Simulation summary

Q: What does r2SCAN give for NpMgSr$_{2}$O$_{6}$ [P2$_{1}$/c]?
A: The density of states effective mass for electrons is 20 m_e, the effective DOS N$_{c}$ (T = 300 K) is 2.3e+21 per cm³, the energy difference from the first conduction band to the next with the same spin is 0.00 eV, the density of states effective mass of holes is 41 m_e, the VB effective density of states at 300 K is 6.6e+21 per cm³ and the energy offset ΔE to the next same-spin valence band is 0.67 eV.

Q: What does r²SCAN+rVV10 give for Re$_{3}$CsS$_{4}$Br$_{2}$ [P2$_{1}$/c]?
A: The density of states effective mass for electrons is 3.1 m_e, the effective DOS N$_{c}$ (T = 300 K) is 1.4e+20 per cm³, the ΔE to next CB is 0.00 eV, the hole effective mass is 5.7 m_e, the density of states effective mass of holes is 12 m_e and the VB effective density of states at 300 K is 1.1e+21 per cm³.

Task: estimate the r²SCAN+rVV10 result for tetragonal F4RaSn [P4/nmm].
Answer: density of states effective mass for electrons 1.9 m_e, effective DOS N$_{c}$ (T = 300 K) 6.6e+19 per cm³, ΔE to next CB 0.00 eV, hole effective mass 2.4 m_e, density of states effective mass of holes 9.1 m_e and VB effective density of states at 300 K 6.9e+20 per cm³

Task: estimate the r2SCAN result for D03 vanadium-gallium.
Answer: density of states effective mass for electrons 1.9 m_e, effective DOS N$_{c}$ (T = 300 K) 6.4e+19 per cm³, energy difference from the first conduction band to the next with the same spin 0.84 eV, hole effective mass 0.56 m_e, density of states effective mass of holes 3.3 m_e and VB effective density of states at 300 K 1.5e+20 per cm³

Q: What does r2SCAN give for GdPb$_{4}$Sb$_{3}$O$_{13}$ [R3m]?
A: The density of states effective mass for electrons is 0.36 m_e, the effective DOS N$_{c}$ (T = 300 K) is 5.3e+18 per cm³, the energy difference from the first conduction band to the next with the same spin is 1.27 eV, the ΔE from CBM to opposite-spin CBM is 0.00 eV, the hole effective mass is 3.4 m_e and the density of states effective mass of holes is 6.4 m_e.

Task: estimate the r2SCAN result for GdBiO4 [C2/c].
Answer: density of states effective mass for electrons 0.37 m_e, effective DOS N$_{c}$ (T = 300 K) 5.6e+18 per cm³, energy difference from the first conduction band to the next with the same spin 1.28 eV, hole effective mass 4.0 m_e, density of states effective mass of holes 4.0 m_e and VB effective density of states at 300 K 2e+20 per cm³

Q: What does r²SCAN+rVV10 give for HfAg$_{2}$Cl$_{6}$ [P$\bar{3}$1m]?
A: The density of states effective mass for electrons is 2.9 m_e, the effective DOS N$_{c}$ (T = 300 K) is 1.2e+20 per cm³, the ΔE to next CB is 0.29 eV, the hole effective mass is 3.4 m_e, the density of states effective mass of holes is 11 m_e and the VB effective density of states at 300 K is 9.7e+20 per cm³.

Q: What does r2SCAN give for monazite samarium(III) phosphate?
A: The density of states effective mass for electrons is 1.6 m_e, the effective DOS N$_{c}$ (T = 300 K) is 5.3e+19 per cm³, the ΔE to next CB is 0.00 eV, the hole effective mass is 4.4 m_e, the density of states effective mass of holes is 5.2 m_e and the VB effective density of states at 300 K is 3e+20 per cm³.

Q: What does r2SCAN give for SrSbO$_{2}$I [Cmcm]?
A: The density of states effective mass for electrons is 1.1 m_e, the effective DOS N$_{c}$ (T = 300 K) is 2.8e+19 per cm³, the ΔE to next CB is 0.37 eV, the hole effective mass is 1.8 m_e, the density of states effective mass of holes is 2.9 m_e and the VB effective density of states at 300 K is 1.3e+20 per cm³.

Q: What does r²SCAN+U+rVV10 give for Cs2AgVBr6 [Fm-3m]?
A: The density of states effective mass for electrons is 12 m_e, the effective DOS N$_{c}$ (T = 300 K) is 1e+21 per cm³, the energy difference from the first conduction band to the next with the same spin is 0.59 eV, the hole effective mass is 3.1 m_e, the density of states effective mass of holes is 11 m_e and the VB effective density of states at 300 K is 8.6e+20 per cm³.

Q: What does r²SCAN+U+rVV10 give for FeP5O15 [P21/m]?
A: The density of states effective mass for electrons is 18 m_e, the effective DOS N$_{c}$ (T = 300 K) is 2e+21 per cm³, the energy difference from the first conduction band to the next with the same spin is 0.00 eV, the hole effective mass is 5.3 m_e, the in-plane m$_{h}$* is 3.7 m_e and the density of states effective mass of holes is 4.0 m_e.

Task: estimate the r2SCAN result for Li$_{3}$MgCO$_{7}$P [P2$_{1}$].
Answer: density of states effective mass for electrons 1.5 m_e, effective DOS N$_{c}$ (T = 300 K) 4.7e+19 per cm³, ΔE to next CB 0.08 eV, hole effective mass 7.8 m_e, density of states effective mass of holes 13 m_e and VB effective density of states at 300 K 1.2e+21 per cm³

Q: What does r2SCAN give for TlRbSbF$_{5}$ [Cmcm]?
A: The density of states effective mass for electrons is 0.97 m_e, the effective DOS N$_{c}$ (T = 300 K) is 2.4e+19 per cm³, the ΔE to next CB is 0.06 eV, the hole effective mass is 4.3 m_e, the density of states effective mass of holes is 3.8 m_e and the VB effective density of states at 300 K is 1.8e+20 per cm³.

Task: estimate the r²SCAN+rVV10 result for ordered BiSeI$_{0.5}$Br$_{0.5}$ [P3m1].
Answer: density of states effective mass for electrons 0.71 m_e, effective DOS N$_{c}$ (T = 300 K) 1.5e+19 per cm³, ΔE to next CB 0.55 eV, hole effective mass 1.7 m_e, density of states effective mass of holes 5.4 m_e and VB effective density of states at 300 K 3.1e+20 per cm³

Task: estimate the r²SCAN+rVV10 result for MnMgTe$_{2}$ [P$\bar{4}$m2].
Answer: density of states effective mass for electrons 3.2 m_e, effective DOS N$_{c}$ (T = 300 K) 1.5e+20 per cm³, energy difference from the first conduction band to the next with the same spin 0.01 eV, hole effective mass 1.9 m_e, density of states effective mass of holes 3.4 m_e and VB effective density of states at 300 K 1.6e+20 per cm³

Q: What does r²SCAN+rVV10 give for C$_{13}$H$_{18}$BF$_{4}$NO$_{2}$ [P2$_{1}$]?
A: The density of states effective mass for electrons is 4.4 m_e, the effective DOS N$_{c}$ (T = 300 K) is 2.3e+20 per cm³, the ΔE to next CB is 0.00 eV, the hole effective mass is 10 m_e, the density of states effective mass of holes is 7.9 m_e and the VB effective density of states at 300 K is 5.6e+20 per cm³.

Q: What does r2SCAN give for GaInS$_{3}$ [P6$_{1}$]?
A: The density of states effective mass for electrons is 0.26 m_e, the effective DOS N$_{c}$ (T = 300 K) is 3.4e+18 per cm³, the ΔE to next CB is 0.38 eV, the hole effective mass is 3.6 m_e, the density of states effective mass of holes is 8.1 m_e and the VB effective density of states at 300 K is 5.8e+20 per cm³.

Task: estimate the r2SCAN result for Ba3Cu3Sc3InO12 [I222].
Answer: density of states effective mass for electrons 1.7 m_e, effective DOS N$_{c}$ (T = 300 K) 5.6e+19 per cm³, energy difference from the first conduction band to the next with the same spin 0.06 eV, ΔE from CBM to opposite-spin CBM 1.74 eV, hole effective mass 4.6 m_e and density of states effective mass of holes 3.0 m_e

Task: estimate the r2SCAN result for MoLu$_{2}$Ba$_{3}$O$_{9}$ [P$\bar{3}$m1].
Answer: density of states effective mass for electrons 4.5 m_e, effective DOS N$_{c}$ (T = 300 K) 2.4e+20 per cm³, ΔE to next CB 0.07 eV, hole effective mass 1.5 m_e, density of states effective mass of holes 2.5 m_e and VB effective density of states at 300 K 1e+20 per cm³

Task: estimate the r2SCAN result for AgSbF6 [Fm-3m].
Answer: density of states effective mass for electrons 0.59 m_e, effective DOS N$_{c}$ (T = 300 K) 1.1e+19 per cm³, ΔE to next CB 4.54 eV, hole effective mass 3.6 m_e, density of states effective mass of holes 15 m_e and VB effective density of states at 300 K 1.4e+21 per cm³

Task: estimate the r²SCAN+rVV10 result for PtTe$_{2}$S$_{6}$ [C2/m].
Answer: density of states effective mass for electrons 1.2 m_e, effective DOS N$_{c}$ (T = 300 K) 3.4e+19 per cm³, ΔE to next CB 0.49 eV, hole effective mass 1.1 m_e, density of states effective mass of holes 3.3 m_e and VB effective density of states at 300 K 1.5e+20 per cm³

Q: What does r2SCAN give for Sn$_{3}$ZrLi$_{2}$S$_{6}$ [C2/m]?
A: The density of states effective mass for electrons is 0.76 m_e, the effective DOS N$_{c}$ (T = 300 K) is 1.6e+19 per cm³, the ΔE to next CB is 0.28 eV, the hole effective mass is 0.28 m_e, the density of states effective mass of holes is 0.29 m_e and the VB effective density of states at 300 K is 4e+18 per cm³.

Task: estimate the r2SCAN result for IrAgSr$_{2}$O$_{6}$ [P$\bar{1}$].
Answer: density of states effective mass for electrons 4.9 m_e, effective DOS N$_{c}$ (T = 300 K) 2.7e+20 per cm³, energy difference from the first conduction band to the next with the same spin 0.02 eV, hole effective mass 3.3 m_e, density of states effective mass of holes 4.9 m_e and VB effective density of states at 300 K 2.7e+20 per cm³

Q: What does r²SCAN+U+rVV10 give for Re$_{2}$CoO$_{8}$ [P$\bar{3}$m1]?
A: The density of states effective mass for electrons is 5.4 m_e, the effective DOS N$_{c}$ (T = 300 K) is 3.1e+20 per cm³, the energy difference from the first conduction band to the next with the same spin is 0.28 eV, the ΔE from CBM to opposite-spin CBM is 0.35 eV, the hole effective mass is 5.1 m_e and the density of states effective mass of holes is 5.9 m_e.

Task: estimate the r²SCAN+rVV10 result for C$_{13}$H$_{11}$N$_{3}$O$_{7}$ [P2$_{1}$].
Answer: density of states effective mass for electrons 8.0 m_e, effective DOS N$_{c}$ (T = 300 K) 5.7e+20 per cm³, ΔE to next CB 0.06 eV, hole effective mass 14 m_e, density of states effective mass of holes 8.2 m_e and VB effective density of states at 300 K 5.9e+20 per cm³

Q: What does r2SCAN give for O3-ScNaO$_{2}$ [R$\bar{3}$m]?
A: The density of states effective mass for electrons is 2.8 m_e, the effective DOS N$_{c}$ (T = 300 K) is 1.1e+20 per cm³, the ΔE to next CB is 1.92 eV, the hole effective mass is 1.8 m_e, the density of states effective mass of holes is 4.2 m_e and the VB effective density of states at 300 K is 2.1e+20 per cm³.

Q: What does r²SCAN+U give for MnBiSbO$_{6}$ [P$\bar{3}$1c]?
A: The density of states effective mass for electrons is 2.6 m_e, the effective DOS N$_{c}$ (T = 300 K) is 1e+20 per cm³, the energy difference from the first conduction band to the next with the same spin is 0.05 eV, the hole effective mass is 0.58 m_e, the density of states effective mass of holes is 0.55 m_e and the VB effective density of states at 300 K is 1e+19 per cm³.

Task: estimate the r²SCAN+rVV10 result for C$_{26}$H$_{42}$Cl$_{4}$N$_{4}$O [P1].
Answer: density of states effective mass for electrons 14 m_e, effective DOS N$_{c}$ (T = 300 K) 1.2e+21 per cm³, ΔE to next CB 0.15 eV, density of states effective mass of holes 17 m_e, VB effective density of states at 300 K 1.8e+21 per cm³ and VB1–VB2 splitting 0.05 eV

Q: What does r²SCAN+rVV10 give for C$_{12}$H$_{32}$Br$_{2}$CuO$_{10}$ [P$\bar{1}$]?
A: The density of states effective mass for electrons is 6.4 m_e, the effective DOS N$_{c}$ (T = 300 K) is 4e+20 per cm³, the energy difference from the first conduction band to the next with the same spin is 3.61 eV, the ΔE from CBM to opposite-spin CBM is 3.58 eV, the hole effective mass is 6.9 m_e and the density of states effective mass of holes is 6.0 m_e.

Q: What does r2SCAN give for Ca$_{2}$TeO$_{5}$ [P2$_{1}$/c]?
A: The density of states effective mass for electrons is 0.61 m_e, the effective DOS N$_{c}$ (T = 300 K) is 1.2e+19 per cm³, the ΔE to next CB is 0.36 eV, the hole effective mass is 8.3 m_e, the density of states effective mass of holes is 16 m_e and the VB effective density of states at 300 K is 1.6e+21 per cm³.

Task: estimate the r2SCAN result for HfPbGeO$_{5}$ [C2/c].
Answer: density of states effective mass for electrons 3.5 m_e, effective DOS N$_{c}$ (T = 300 K) 1.7e+20 per cm³, ΔE to next CB 0.59 eV, hole effective mass 1.1 m_e, density of states effective mass of holes 1.2 m_e and VB effective density of states at 300 K 3.4e+19 per cm³

Q: What does r²SCAN+rVV10 give for Pr(NO$_{3}$)$_{3}$·6H$_{2}$O [P$\bar{1}$]?
A: The density of states effective mass for electrons is 9.5 m_e, the effective DOS N$_{c}$ (T = 300 K) is 7.4e+20 per cm³, the ΔE to next CB is 0.01 eV, the density of states effective mass of holes is 18 m_e, the VB effective density of states at 300 K is 1.9e+21 per cm³ and the VB1–VB2 splitting is 0.00 eV.